{"formula": "free-standing ZrO2 slab (parent phase: monoclinic P21/c, orientation: (-111), cation layers: 5)", "case": "with 3 adsorbed H2O per face in a 44 Å² surface unit cell", "xc": "r2SCAN+rVV10", "remark": "not checked against measurements; sensitive to the arrangement of H", "absolute difference in E_vac between the top and bottom surfaces [eV]": 0.00, "Δ(E_vac − E_VBM) relative to the bare film (bulk VBM, mean of the two faces) [eV]": -0.95}